formula  system  theory  remark  ZPE correction to E_perm from Cl2 gas [eV]
an extra Cl atom in amorphous Ta4N  mean over cells  r2SCAN meta-GGA  not checked against measurements; a learned potential made the glass  0.03